Computed values

rev-vdW-DF2 predicts that a sheet of BaPbI (R3̄m) (2 layers) has a cleaving energy of 0.16 J/m².

r²SCAN+rVV10+SOC predicts that a Sc-on-Zr substitution (site 2 of 2) in Zr₄Ti₂NbN₇ (R3̄m) (8.33% Sc) has a DOS near E_F (about ±0.4 eV) of 0.357 states/eV per atom.

HISS gives the (101̄1) surface of MgPt₃Ga₃ (R3̄) (11.0 Å film) an E_vac − E_F of 4.57 eV.

N12 predicts that the (101) surface of La2Zr2O5Te2 (I4/mmm) (8.1 Å film) has an ionisation energy of 3.24 eV.

SCAN+rVV10 predicts that CsFeI3 (C2/m) (remark: doubtful) has a CBM effective mass of 4.26 m₀.

DFT-r2SCAN gives the (100) surface of Mn₂FeNi (I4̄m2) (7.0 Å film) a DOS near E_F (about ±0.2 eV) of 0.581 states/eV per atom, a spin polarisation near the Fermi level of -41.52 % and a largest on-site spin moment of 4.147 μ_B.

v2-sregTM predicts that Au₅Ag₆Sn (Immm) has a DOS near E_F (about ±0.4 eV) of 0.285 states/eV per atom.

r²SCAN+D3(BJ)-ATM gives a sheet of ZrSnTe₄ (P2/m) (2 layers) (remark: doubtful: the cells may differ in a second way, such as a distortion that only some of them made, so their differences needn't come from the stated change) a DOS near E_F (about ±0.2 eV) of 0.259 states/eV per atom.

DFT (LDA) predicts that NiCu4 (I4/m) (remark: doubtful: it includes the strain energy of another functional's geometry) has an E_form of 0.01 eV per atom.

BEEF-vdW predicts that a neutral P interstitial in Ca4GaP (P4/mmm) (24-atom cell, from the pure elements) (remark: doubtful: it includes the strain energy of another functional's geometry) has an energy of formation of -1.60 eV.

rev-vdW-DF2 gives O substituting for N (site 1 of 2) in Mn2N (P-31m) (1 in 9) a DOS near E_F (about ±0.4 eV) of 0.807 states/eV per atom, a spin polarisation near the Fermi level of 6.53 %, a total magnetization of the cell of 38.41 μ_B and a largest on-site spin moment of 2.296 μ_B.

r²SCAN+rVV10 gives a sheet of Ti₂ZrMoSe₈ (C2/m) (1 layer) a net magnetization of 0.18 μB per atom.